Simulation summary

KLiThSe3 [Cmcm, orthorhombic] was studied in r²SCAN+rVV10, where its constant-volume specific heat capacity at 298 K equals 0.273 J/g·K.

Within DFT (r2SCAN), Ba2HfTiN4 [P4mm, tetragonal] is found to have a maximum longitudinal piezoelectric modulus e of 0.87 C m⁻², a largest longitudinal piezoelectric modulus d of 11.8 pC/N, a largest piezoelectric shear constant d of 12.8 pC/N, an abs(dh) of 2.2 pC/N, a highest longitudinal piezoelectric coefficient g of 57.6 mV m/N and a (k_t²)_max of 2.9 %.